Simulation summary

formula  symmetry  system  method  calculated band gap [eV]  observed
HfO2  Pmn2_1, no. 31  applied [100]–[010] shear of +2.25%  evGW0@PBEsol  5.81  unstrained HfO2 (phase not stated): band gap 5.9 eV